Relaxed structures from a DFT study of the reaction In(CH3)3(g) → In(CH3)2* + CH3* (dissociative adsorption; In(CH3)2 goes to the Sb atom and CH3 to the In atom) at two bonded surface atoms (bare In and bare Sb) on clean InSb(110)

They can include metastable forms and reference structures, such as a clean host or a free molecule. Learned potentials proposed many of the starting structures, and made any amorphous part.

A slab (C3H21In31Sb30), relaxed in r2SCAN+rVV10 with the first 24 atoms held:
85
Lattice="13.8336 0 0 0 13.0424 0 0 0 30" pbc="T T F"
H 0 1.01 6
H 4.611 1.01 6
H 9.222 1.01 6
H 2.306 3.898 6.024
H 6.917 3.898 6.024
H 11.528 3.898 6.024
H 0 7.532 6
H 4.611 7.532 6
H 9.222 7.532 6
H 2.306 10.419 6.024
H 6.917 10.419 6.024
H 11.528 10.419 6.024
In 0 0 7.429
In 4.611 0 7.429
In 9.222 0 7.429
Sb 2.306 4.891 7.429
Sb 6.917 4.891 7.429
Sb 11.528 4.891 7.429
In 0 6.521 7.429
In 4.611 6.521 7.429
In 9.222 6.521 7.429
Sb 2.306 11.412 7.429
Sb 6.917 11.412 7.429
Sb 11.528 11.412 7.429
In 2.301 3.159 9.677
In 6.919 3.164 9.686
In 11.526 3.168 9.689
In 2.309 9.686 9.687
In 6.919 9.681 9.68
In 11.529 9.686 9.685
Sb 4.611 1.533 9.758
Sb 9.223 1.53 9.76
Sb 13.828 1.529 9.76
Sb 0.002 8.055 9.76
Sb 4.613 8.054 9.757
Sb 9.226 8.053 9.76
Sb 2.307 4.79 11.998
Sb 6.923 4.764 12.028
Sb 11.524 4.769 12.035
In 4.626 6.409 12.029
In 9.22 6.414 12.04
In 13.822 6.419 12.042
Sb 2.301 11.276 12.04
Sb 6.923 11.259 12.036
Sb 11.52 11.269 12.04
In 4.621 12.898 12.008
In 9.219 12.916 12.027
In 13.824 12.913 12.026
Sb 4.678 1.528 14.288
Sb 0.002 1.565 14.295
Sb 9.22 1.558 14.298
In 2.367 3.123 14.287
Sb 4.592 8.016 14.326
Sb -0.001 8.081 14.334
Sb 9.199 8.06 14.343
In 6.934 3.239 14.436
In 11.522 3.203 14.419
In 2.331 9.709 14.429
In 6.874 9.692 14.428
In 11.511 9.706 14.433
In 9.164 5.907 16.14
In 13.779 5.909 16.096
In 4.627 12.449 16.101
In 9.231 12.458 16.087
In 13.828 12.466 16.084
In 4.613 6.159 16.441
Sb 2.253 4.458 16.794
Sb 6.87 4.518 16.947
Sb 11.487 4.535 16.934
Sb 2.304 11.108 16.915
Sb 6.931 11.077 16.921
Sb 11.534 11.084 16.924
H 5.692 8.008 17.75
H 1.232 8.066 17.99
H 4.075 8.665 17.975
C 4.709 7.803 18.189
In 2.971 6.278 19.05
C 1.276 7.605 18.979
H 0.36 7.043 19.17
H 4.93 7.767 19.264
H 1.361 8.401 19.72
H 4.863 4.539 19.892
C 4.049 5.028 20.426
H 3.387 4.271 20.843
H 4.46 5.633 21.234
